PBEsol predicts that a (11-20) slab of Ga$_{2}$NAs (space group P3m1) (film thickness 7.1 Å) has an average nearest-neighbour interatomic distance of 2.033 Å, a slab thickness d between the centres of the outermost atoms of 6.655 Å and a separation of the closest pair of atoms of 1.867 Å.
r2SCAN gives a (110) slab of TaMoCo$_{2}$ (space group Pmmm) (film thickness 8.6 Å) a work function φ of 4.8 eV.
LDA predicts that CdCl2-type manganese chloride (remark: not the ground state) has a maximum site-projected spin moment of 4.300 μB.
PBEsol predicts that Ge incorporated on the In sublattice in CuInF$_{4}$ (space group C2/m) (sublattice concentration 1/5) has a total magnetization of the cell of 1 μB and a maximum site-projected spin moment of 0.200 μB.